Calculated properties

Within rev-vdW-DF2, H(ads) on Rh(211) predosed with B to 10.3 atoms per nm² (1.07 nm² cell) is found to have a shortest bond from adsorbate H to surface Rh of 1.86 Å.